Calculated properties

Task: estimate the DFT-PBE result for zinc-blende MgSe [F-43m].
Answer: total (electronic + ionic) dielectric constant 7.3

Task: estimate the DFT-r2SCAN result for CsCl-type CsBr [Pm-3m].
Answer: total (electronic + ionic) dielectric constant 7.2
In experiments on it, the static permittivity is 6.5 (B2, at 0.97 MHz).